Computed values

Task: estimate the r²SCAN on HSE06 geometries result for a Ba_Hf-W_Hf pair in baddeleyite-type HfO2 (charge -2, spin 1, about C1 symmetry, nucleus: Hf with 7 O at 1.93 to 2.48 Å, 3.53 Å from the atom with the most spin) (remark: hardly checked against measurements for such a metal; the isotropic part lacks core polarization).
Answer: isotropic ¹⁷⁷Hf hyperfine coupling a 5.28 MHz and axial ¹⁷⁷Hf hyperfine coupling b (A∥ = a + 2b) 0.43 MHz